Q: What does a mean-field microkinetic model on rev-vdW-DF2 (worse than guessing on published processes) give for thermal ALD of Ir on Ir(111) from IrCl3, then CH3OH (doses: 10 Pa for 2 s then 100 Pa for 10 s, with 5 s purges) (remark: this model missed its lab check; by-products leave only because the model's crowding weakens their binding; unlimited, CVD-like growth from an endless supply of gas, with solid C favoured; growth may be false, as a reactant would probably just condense)?
A: The net Ir deposition per ALD cycle at 300 °C is 18 atoms/nm² and the net Ir deposition per ALD cycle at 400 °C is 880 atoms/nm².

Task: estimate the a mean-field microkinetic model on optB88-vdW//rev-vdW-DF2 (worse than guessing on published processes) result for thermal ALD of IrSi on Si-terminated IrSi(011) (b < a < c setting) using IrCl(CO)3 followed by Si3H8 (doses: 10 Pa for 2 s then 100 Pa for 10 s, with 5 s purges) (remark: this model missed its lab check; growth from the precursor alone may be false; the model has no sink for the precursor's carbon, so any that stays limits growth; some by-products' volatility is assumed; no growth of IrSi, with solid SiC favoured; that may be false, as this functional puts deposition too far uphill; not yet steady).
Answer: net Ir deposition per ALD cycle at 100 °C 0.00 atoms/nm² and net Si deposition per ALD cycle at 100 °C 0.00 atoms/nm²